First-principles data

[r²SCAN] cubic TiCu₃LiS₄ (P4̄3m, #215): formation enthalpy = -0.97 eV/atom